Computed values

Task: estimate the SevenNet-l3i5 (machine-learned potential) result for GdScO₂ [R3̄m, no. 166] (remark: without LO-TO splitting).
Answer: highest zone-center phonon frequency 585 cm⁻¹

Task: estimate the TM result for NaPbIrH₆ [P3m1, no. 156].
Answer: formation energy -0.1 eV per atom

Q: What does WC give for Pt5Pb [Cmmm]?
A: The density of states within about 0.2 eV of the Fermi level is 0.943 states/eV per atom.

Q: What does rev-vdW-DF2 give for Au₃VTe₄ [P4̄3m, no. 215] (remark: without LO-TO splitting)?
A: The highest zone-center phonon frequency is 222 cm⁻¹.

Q: What does BEEF-vdW give for Sb₂O₂Se [I4/mmm, no. 139] (remark: doubtful: the gap is so narrow that the bands may be inverted)?
A: The hole mass (harmonic mean over directions) is 0.622 m_e.

Task: estimate the HSE06 result for CoGe2 [Pnnm] (on the lattice of IrGe2) (remark: doubtful).
Answer: spin polarisation near the Fermi level 99.74 %

Task: estimate the PET-OMat-S (machine-learned potential) result for ScRu₃B₂ [P6/mmm, no. 191].
Answer: formation energy -0.4 eV per atom

Task: estimate the PBEsol result for Zr₆CoIn₂ [P6̄2m, no. 189].
Answer: lowest optical phonon at the zone centre (negative if imaginary) 66.43 cm⁻¹